First-principles data

- MnO (P6$_3$/mmc): r2SCAN+U electron effective mass 0.35 m_e